r2SCAN ΔSCF on r2SCAN+rVV10 geometries predicts that a surface Mg atom (bonded to 3 O, and to Cl of the adsorbate; 0.4 Å above the adsorbate-free surface's top heavy atom) beside the adsorbed product of the step TiCl4 → TiCl3* + Cl* on clean (100) surface of MgO (adsorbate coverage of 0.71 per nm²) (remark: its lab check passed, but had no case like this; its calibration, in a metal, may not carry over; the product may have lower forms) has a binding energy Eb of the magnesium 2p3/2 level with respect to the vacuum level of the surface without adsorbates (calibrated to one measured line) of 53.66 eV.